DFT results

According to LDA, AuZnGa (space group P-62m) (remark: doubtful: it includes the strain energy of another functional's geometry) has a formation energy per atom of -0.16 eV/atom. At the r2SCAN level, Zr3Cu2 (space group I4/mmm) shows a formation energy per atom of -0.09 eV/atom. According to HSE06, NiCuS2 (space group P-4m2) (remark: doubtful: it includes the strain energy of another functional's geometry) has a formation energy per atom of -0.04 eV/atom. According to PBEsol, Sn2SiGe3 (space group P3m1) has a formation energy per atom of 0.08 eV/atom.